adsorbed cyclo-CCCH2CHCCHCH2CH on the (111) surface of iridium was studied in rev-vdW-DF2, where its shortest C-Ir distance (adsorbate C, surface Ir) equals 2.02 Å and its longest C–C bond in the adsorbed species equals 1.53 Å.